* orthorhombic Co$_{2}$Sn$_{3}$Pb (space group #42): r2SCAN electronic DOS in a window of about ±0.2 eV centered on the Fermi energy 0.499 states/eV per atom
* tetragonal Mg$_{4}$Pd$_{3}$In (space group #123), with the lattice vectors of Mg$_{4}$Ag$_{3}$In: r2SCAN electronic DOS in a window of about ±0.2 eV centered on the Fermi energy 0.360 states/eV per atom
* YGa2Ge2 (space group P-3m1): PBEsol+SOC electronic DOS in a window of about ±0.2 eV centered on the Fermi energy 0.285 states/eV per atom
* PtIn2 (space group Fm-3m), +1.2% biaxial strain in the (111) plane: PBEsol electronic DOS in a window of about ±0.2 eV centered on the Fermi energy 0.381 states/eV per atom, ⟨v$_{F}$⟩ 11.27 10⁵ m/s, strain-induced change in total energy 2.431 meV atom⁻¹, half-trace of the in-plane stress tensor (compression negative) 1.527 GPa